Computed values

DFT-HSE06 run on Ba2SiS4 (Ama2) finished: calculated smallest direct band-gap energy E_g,dir = 4.30 eV